Computed values

Crystal	Space group	System	Method	Result
SnZnS2	P-6m2	-	rev-vdW-DF2	conduction-band effective mass 0.67 m0
Sn4S5Se3	R3m	-1.6% biaxial strain in the (0001) plane	LDA	a-axis length 7.240 angstrom; c lattice constant 18.32 angstrom; mass density 5.223 g/cm^3; average distance from each atom to its closest neighbor 2.582 angstrom; shortest S–neighbor distance in the first coordination shell 2.542 angstrom; distance from S to its farthest first-shell neighbor 2.561 angstrom